DFT (r2SCAN) run on orthorhombic Ni5Si(010) (Cmmm, no. 65), 15.3 Å thick film finished: density of electronic states g(E) within roughly 0.2 eV on either side of the Fermi level = 0.817 states/eV per atom, spin polarization near the Fermi level = -47.53 %, maximum local spin moment = 0.449 Bohr magnetons
r2SCAN+D3(BJ)-ATM run on hexagonal Sc3PtGa2Al3(10-10) (P-62m, no. 189), 17.3 Å thick film finished: density of electronic states g(E) within roughly 0.2 eV on either side of the Fermi level = 0.436 states/eV per atom
hybrid DFT (HSE06) run on tetragonal TiTa (P4/nmm, no. 129) finished: density of electronic states g(E) within roughly 0.2 eV on either side of the Fermi level = 1.419 states/eV per atom, mean Fermi velocity ⟨v_F⟩ = 4.010 10⁵ m/s
DFT-LDA run on hexagonal Ag2V3S6Se(10-10) (P-62m, no. 189), 4.7 Å thick film finished: density of electronic states g(E) within roughly 0.2 eV on either side of the Fermi level = 0.621 states/eV per atom
HSEsol run on CoCu2 (P2/m), (001) surface, 12.3 Å film finished: density of electronic states g(E) within roughly 0.2 eV on either side of the Fermi level = 0.278 states/eV per atom, spin polarization near the Fermi level = -24.84 %, maximum local spin moment = 2.178 Bohr magnetons
optB86b-vdW run on KAu3Sn3 (Pmmn), (010) surface, 11.5 Å film finished: density of electronic states g(E) within roughly 0.2 eV on either side of the Fermi level = 0.386 states/eV per atom
mBEEF run on cubic V3Ru(110) (Fm-3m, no. 225), 4.2 Å thick film (remark: doubtful) finished: density of electronic states g(E) within roughly 0.2 eV on either side of the Fermi level = 0.998 states/eV per atom
DFT (PBEsol) run on tetragonal TiRh2Al3(110) (P4/mmm, no. 123), 8.3 Å thick film finished: density of electronic states g(E) within roughly 0.2 eV on either side of the Fermi level = 0.657 states/eV per atom
rVV10 run on monoclinic WSnS4 (Cm, no. 8), ultrathin sheet, 4-layer-thick film finished: density of electronic states g(E) within roughly 0.2 eV on either side of the Fermi level = 0.354 states/eV per atom
hybrid DFT (HSE06) run on trigonal TaCrGaC(11-20) (P-3m1, no. 164), 6.0 Å thick film finished: density of electronic states g(E) within roughly 0.2 eV on either side of the Fermi level = 0.255 states/eV per atom, spin polarization near the Fermi level = 54.48 %, maximum local spin moment = 2.900 Bohr magnetons
hybrid DFT (HSE06) run on tetragonal CaLaYAg (P4mm, no. 99) finished: density of electronic states g(E) within roughly 0.2 eV on either side of the Fermi level = 0.967 states/eV per atom
hybrid DFT (HSE06) run on TiGe, (001) film, about 9 Å thick, with Si for the outermost Ti finished: density of electronic states g(E) within roughly 0.2 eV on either side of the Fermi level = 0.396 states/eV per atom